| Compound | System | Theory | Remark | Result |
|---|---|---|---|---|
| bare (0001) face of ruthenium | reaction C2H3O2* → C2H3O* + O* at a full inhibitor layer of acetic acid (bound by AcOH → C2H3O2* + ½ H2; 7.6 per nm²), 1.57 nm² supercell | r2SCAN+rVV10 | this method missed its lab check on layers' densities and losses; other bonds change too; the products may lie far above their lowest places | reaction energy (to the adsorbed products) 2.07 eV |
| gas-phase reaction cyclo[C(CH3)CH2CH2CHCHCH] → cyclo[C(CH3)CHCH2CHCHCH] + H | - | a collision-limit estimate on ωB97M(2)//PBE0-D3(BJ) with Lindemann falloff | not checked against measurements | log10 of an upper bound on the rate constant in s⁻¹ (300 °C, in 100 Pa of N2) -12.6 |